Computed values

Crystal  Symmetry  Case  Method  Remark  Result
Ag2Zn2AlGaSe6  P1  -4.5% uniaxial strain along [010]  DFT-PBEsol  doubtful: the gap is so narrow that the bands may be inverted  direction-averaged hole mass mh (harmonic mean) 0.775 m0
rhombohedral ZrTi3S8  R-3m, no. 166  -  HSE03  -  theoretical band gap Eg 0.6 eV
tetragonal LaAu4Al3  P4/mmm, no. 123  -  DFT (LDA)  doubtful: it includes the strain energy of another functional's geometry  formation energy -0.6 eV/atom
orthorhombic CO2  Cmce, no. 64  pressurized to 0.5 GPa  DFT-HSE06  -  theoretical minimum direct band gap 9.153 eV; direction-averaged hole mass mh (harmonic mean) 2.435 m0
orthorhombic Ba2MnSe4  Fmmm, no. 69  -  DFT-PBEsol  not the ground state  net magnetization 0.0 μB per atom
monoclinic Na2ScCrSe4  P2/m, no. 10  120° spin-spiral state  DFT-PBEsol  -  mean nearest-neighbour distance 2.675 Å
tetragonal HfPdAg  I4mm, no. 107  -  DFT-r2SCAN  -  mean atomic volume 17 Å³/atom
orthorhombic Co4SiGe  Pmc21, no. 26  lattice parameters set to Ru4SiGe values  DFT-PBEsol  -  density of electronic states g(E) within roughly 0.4 eV on either side of the Fermi level 1.247 states/eV per atom; spin polarisation in the vicinity of the Fermi level -49.60 %; isotropic shear modulus μ (Hill approximation) 37.37 GPa; modulus of elasticity (Hill average) 93.23 GPa; maximum atom-resolved spin moment 1.099 μB; ν (Hill average) 0.247